First-principles data

Crystal & Space group & Case & Theory & Remark & Result \\
\hline
W-site Ti in free-standing 2H-WTe$_{2}$ single layer & - & - & rev-vdW-DF2 & not checked against measurements & ΔH$_{f}$(q = 0) vs hcp Ti and bcc W -1.07 eV \\
4H-SiC & P6$_{3}$mc, #186 & complex of arsenic incorporated on the silicon sublattice and vanadium incorporated on the silicon sublattice, hk configuration on Si sites, total magnetic moment 0 μ_B for q = +2 and 1 μ_B for q = +1 & DD-r2SCAN & the pair isn't bound at some charges & mass-weighted atomic displacement between the relaxed +2 and +1 charge states 0.65 amu^½ Å; peak atomic displacement for the +2/+1 charge-state pair 0.06 angstrom \\
hydroxylated hexagonal La2O3(0001), with 10.0 OH per nm² & - & reaction O-H* + ZrCl4 → O-ZrCl3* + HCl (first ligand exchange), 1.20 nm² cell & transition-state theory on r2SCAN+rVV10 & this method missed its lab check on barriers; a higher saddle may lie on the way; the products lie above the transition state & log10 of the rate constant in s⁻¹ from an intermediate at 100 °C 2.0; log10 of the rate constant in s⁻¹ from an intermediate at 200 °C 4.5; log10 of the rate constant in s⁻¹ from an intermediate at 300 °C 6.0; log10 of the rate constant in s⁻¹ from an intermediate at 400 °C 7.2 \\
amorphous mixed oxide of indium, gallium and zinc in the atomic proportions 2:1:3 & - & O atom (bonded to 4 Zn; 3.47 Å from the defect) at an O vacancy (charge 0; the missing O was bonded to 1 Ga and 2 Zn; nearest metals Ga at 1.4 Å, Zn at 1.5 Å, Zn at 2.1 Å, Zn at 3.1 Å and In at 3.5 Å) & HSE06 on r2SCAN geometries & such values missed their lab check; a learned potential made the glass & C_Q(¹⁷O) 3.36 MHz \\
clean NiAl(110) & - & C atom (bonded to H, 2 C and Mg; one of 5 alike) of adsorbed MgCp2 (with a ligand detached from its metal), surface coverage 1.08 nm⁻² & RPBE ΔSCF on r2SCAN+rVV10 geometries & not checked against measurements; partly dissociated, with a bond stretched by over 18% & core-level C 1s binding-energy shift (relative to C bonded to H, 2 C and Mg in gaseous MgCp2, after adding the adsorbate-free surface's work function) -1.07 eV \\
gas-phase dissociation Co(C2Me2)(CO)2(NO) → Co(CO)2(NO) + MeC≡CMe & - & C2Me2: 2-butyne & ωB97M-V//ωB97X-D3(BJ) & not checked against measurements; spin-contaminated & bond cleavage energy at 0 K 0.82 eV \\
YAG (Al$_{5}$Y$_{3}$O$_{12}$) & - & $\mathrm{Ag_{i}}$ defect & r2SCAN with HSE06 band edges & a lower state may be missing; such peaks were too low in GaN & PL peak position for radiative electron capture by the +2 charge state 3.63 eV \\
wurtzite GaN & P6$_{3}$mc, #186 & ($\mathrm{Ca_{Ga}}$–$\mathrm{Si_{Ga}}$) defect complex, charge 0, C1 symmetry, local vibrational mode: the 6th highest of 9, mostly of atoms other than the defect's Si, in a phonon gap & r2SCAN & its lab check passed, but had no case like this & harm. freq. 510 cm^-1 \\